With PBEsol, we obtain for In3GaBNP4 [Cm] a volumetric mass density of 4.949 g/cc, a mean distance to the closest neighbouring atom of 2.146 Å, a cell parameter a of 12.10 Å, a length of lattice vector b of 3.755 Å, a c of 9.420 Å and a conventional unit cell angle β of 118.1 degrees.
With HSE06, we obtain for Li2CdSiTe2Se2 [C2] a volumetric mass density of 4.369 g/cc, a mean distance to the closest neighbouring atom of 2.456 Å, a cell parameter a of 13.32 Å, a length of lattice vector b of 5.994 Å, a c of 5.956 Å and a conventional unit cell angle β of 114.9 degrees.
With HSE06, we obtain for Sr4As2ClBr [P2/m] a volumetric mass density of 3.926 g/cc, a mean distance to the closest neighbouring atom of 3.124 Å, a cell parameter a of 7.763 Å, a length of lattice vector b of 4.536 Å, a c of 7.857 Å and a conventional unit cell angle β of 109.7 degrees.
Calculations on BaNiSiGe [Pm] with PBEsol yield a volumetric mass density of 6.068 g/cc, a mean distance to the closest neighbouring atom of 2.598 Å, an average bond length from Ge to its 3 closest atoms of 2.480 Å and an average bond length from Si to its 3 closest atoms of 2.453 Å.
With r2SCAN, we obtain for Zr2Ag2InSn3 [Fmmm] a volumetric mass density of 8.506 g/cc, a mean distance to the closest neighbouring atom of 3.042 Å, a cell parameter a of 8.259 Å, a length of lattice vector b of 8.936 Å, a c of 9.196 Å and an average bond length from In to its 12 closest atoms of 3.113 Å.
With r2SCAN+rVV10, we obtain for AlIn3B4Sb6As2 [Cm] a volumetric mass density of 5.658 g/cc, a mean distance to the closest neighbouring atom of 2.349 Å, a cell parameter a of 28.32 Å, a length of lattice vector b of 3.993 Å, a c of 6.934 Å and a conventional unit cell angle β of 104.2 degrees.
Calculations on Zr6Co6LiNi2 [Immm] with r2SCAN yield a volumetric mass density of 7.512 g/cc, a mean distance to the closest neighbouring atom of 2.421 Å, a cell parameter a of 5.123 Å, a length of lattice vector b of 7.418 Å, a c of 11.93 Å and an average bond length from Li to its 4 closest atoms of 2.452 Å.
With r2SCAN, we obtain for V9MoW [Cm] a volumetric mass density of 8.114 g/cc, a mean distance to the closest neighbouring atom of 2.556 Å, a cell parameter a of 12.49 Å, a length of lattice vector b of 4.288 Å, a c of 6.526 Å and a conventional unit cell angle β of 120.1 degrees.
Calculations on Bi2SSeTe [Pm] with HSE06+D3 yield a volumetric mass density of 7.249 g/cc, a mean distance to the closest neighbouring atom of 2.864 Å, a cell parameter a of 7.206 Å, a length of lattice vector b of 4.168 Å, a c of 10.24 Å and a conventional unit cell angle β of 102.1 degrees.
With r2SCAN, we obtain for Fe2Cu4AlIn7 [C2] a volumetric mass density of 7.937 g/cc, a mean distance to the closest neighbouring atom of 2.641 Å, a cell parameter a of 6.301 Å, a length of lattice vector b of 12.60 Å, a c of 6.304 Å and a conventional unit cell angle β of 90.80 degrees.
With HSE06, we obtain for CsRb2K2LiBi2 [R-3m] a volumetric mass density of 3.891 g/cc, a mean distance to the closest neighbouring atom of 3.378 Å, a cell parameter a of 6.280 Å, a c of 30.25 Å, an average bond length from Rb to its 14 closest atoms of 4.112 Å and an average bond length from Cs to its 14 closest atoms of 4.104 Å.
Calculations on MgZn3Hf4N8 [C2] with HSE06 yield a volumetric mass density of 7.980 g/cc, a mean distance to the closest neighbouring atom of 2.054 Å, a cell parameter a of 6.703 Å, a length of lattice vector b of 9.690 Å, a c of 6.705 Å and a conventional unit cell angle β of 90.03 degrees.
Calculations on MoSSe [Pnnm] with HSE06+D3 yield a volumetric mass density of 6.063 g/cc, a mean distance to the closest neighbouring atom of 2.419 Å, a cell parameter a of 5.524 Å, a c of 3.198 Å and an average bond length from Mo to its 6 closest atoms of 2.443 Å.
Calculations on Sc2Pd8Zn2InGa3 [Immm] with r2SCAN yield a volumetric mass density of 9.332 g/cc, a mean distance to the closest neighbouring atom of 2.668 Å, a cell parameter a of 6.221 Å, a length of lattice vector b of 6.404 Å, a c of 12.47 Å and an average bond length from Ga to its 8 closest atoms of 2.692 Å.
Calculations on Y4Au4Si3Ge [Cm] with r2SCAN yield a volumetric mass density of 8.697 g/cc, a mean distance to the closest neighbouring atom of 2.670 Å, a cell parameter a of 17.18 Å, a length of lattice vector b of 4.304 Å, a c of 7.450 Å and a conventional unit cell angle β of 115.7 degrees.
Calculations on W4Os8GaSn3 [I4/mmm] with PBEsol yield a volumetric mass density of 18.09 g/cc, a mean distance to the closest neighbouring atom of 2.727 Å, a cell parameter a of 5.783 Å, a c of 14.73 Å, an average bond length from Ga to its 8 closest atoms of 2.784 Å and an average bond length from Sn to its 8 closest atoms of 2.806 Å.
Calculations on Sr2Cu2ScAlN2 [Imma] with r2SCAN yield a volumetric mass density of 4.501 g/cc, a mean distance to the closest neighbouring atom of 2.165 Å, a cell parameter a of 5.306 Å, a length of lattice vector b of 5.622 Å, a c of 19.90 Å and a mean Al NN distance of 1.799 Å.
Calculations on Ti6CuAl2 [P-62m] with r2SCAN yield a volumetric mass density of 4.571 g/cc, a mean distance to the closest neighbouring atom of 2.646 Å, a cell parameter a of 7.408 Å, a c of 3.093 Å and an average bond length from Al to its 9 closest atoms of 2.753 Å.
Calculations on Zn3CuO4 [Pm-3m] with PBEsol yield a volumetric mass density of 6.996 g/cc, a mean distance to the closest neighbouring atom of 2.126 Å, a cell parameter a of 4.251 Å, an average bond length from Zn to its 6 closest atoms of 2.126 Å and an average bond length from Cu to its 6 closest atoms of 2.126 Å.
With HSE06, we obtain for ordered Ba0.75Ca0.25O [Pm-3m] a volumetric mass density of 5.455 g/cc, a mean distance to the closest neighbouring atom of 2.698 Å, a cell parameter a of 5.396 Å, an average bond length from Ba to its 6 closest atoms of 2.698 Å and an average bond length from Ca to its 6 closest atoms of 2.698 Å.
With PBEsol, we obtain for Co4Rh2Ni5 [P1] a volumetric mass density of 9.990 g/cc, a mean distance to the closest neighbouring atom of 2.451 Å, a cell parameter a of 4.336 Å, a length of lattice vector b of 5.594 Å, a c of 5.611 Å and an average bond length from Rh to its 12 closest atoms of 2.523 Å.
Calculations on MnAg2Au6Cu2 [C2/m] with PBEsol yield a volumetric mass density of 15.17 g/cc, a mean distance to the closest neighbouring atom of 2.709 Å, a cell parameter a of 14.16 Å, a length of lattice vector b of 4.043 Å, a c of 6.312 Å and a conventional unit cell angle β of 106.8 degrees.
Calculations on Ti2TaNbCo4Al4 [Cm] with r2SCAN yield a volumetric mass density of 7.166 g/cc, a mean distance to the closest neighbouring atom of 2.481 Å, a cell parameter a of 5.858 Å, a length of lattice vector b of 8.508 Å, a c of 6.793 Å and a conventional unit cell angle β of 102.4 degrees.
Calculations on TiNb5W2Co4 [I4/mmm] with r2SCAN yield a volumetric mass density of 10.08 g/cc, a mean distance to the closest neighbouring atom of 2.699 Å, a cell parameter a of 4.460 Å, a c of 18.48 Å, an average bond length from Ti to its 8 closest atoms of 2.679 Å and an average bond length from Nb to its 8 closest atoms of 2.716 Å.
With r2SCAN, we obtain for Pd2PtZn2O8 [C2/m] a volumetric mass density of 7.454 g/cc, a mean distance to the closest neighbouring atom of 1.989 Å, a cell parameter a of 9.718 Å, a length of lattice vector b of 5.926 Å, a c of 5.268 Å and a conventional unit cell angle β of 101.7 degrees.
With r2SCAN, we obtain for CaTaNi4Pd2 [P-4m2] a volumetric mass density of 9.901 g/cc, a mean distance to the closest neighbouring atom of 2.615 Å, an average bond length from Pd to its 12 closest atoms of 2.708 Å and an average bond length from Ni to its 12 closest atoms of 2.710 Å.
Calculations on LuSc5Hf2N8 [Immm] with r2SCAN yield a volumetric mass density of 7.728 g/cc, a mean distance to the closest neighbouring atom of 2.244 Å, a cell parameter a of 6.412 Å, a length of lattice vector b of 6.424 Å, a c of 9.064 Å and an average bond length from Sc to its 6 closest atoms of 2.274 Å.
Calculations on MgSn3PbSe5 [Cm] with HSE06 yield a volumetric mass density of 6.128 g/cc, a mean distance to the closest neighbouring atom of 2.834 Å, a cell parameter a of 13.98 Å, a length of lattice vector b of 4.205 Å, a c of 10.42 Å and a conventional unit cell angle β of 119.7 degrees.
Calculations on PdPt5NiSn [Pmmm] with r2SCAN yield a volumetric mass density of 17.14 g/cc, a mean distance to the closest neighbouring atom of 2.731 Å, a cell parameter a of 3.913 Å, a length of lattice vector b of 5.541 Å, a c of 5.626 Å and an average bond length from Pd to its 12 closest atoms of 2.786 Å.
With HSE06, we obtain for Hf5Zr3N8O4 [Imm2] a volumetric mass density of 6.397 g/cc, a mean distance to the closest neighbouring atom of 2.024 Å, a cell parameter a of 5.646 Å, a length of lattice vector b of 11.29 Å, a c of 10.93 Å and an average bond length from Hf to its 5 closest atoms of 2.101 Å.
Calculations on La8P8Se7S [Pm] with r2SCAN yield a volumetric mass density of 5.404 g/cc, a mean distance to the closest neighbouring atom of 2.729 Å, a cell parameter a of 5.872 Å, a length of lattice vector b of 5.748 Å, a c of 17.70 Å and a conventional unit cell angle β of 90.02 degrees.
With r2SCAN, we obtain for Ni2AsPO8 [Imm2] a volumetric mass density of 5.495 g/cc, a mean distance to the closest neighbouring atom of 1.749 Å, a cell parameter a of 6.171 Å, a length of lattice vector b of 6.177 Å, a c of 5.569 Å and an average bond length from As to its 6 closest atoms of 1.856 Å.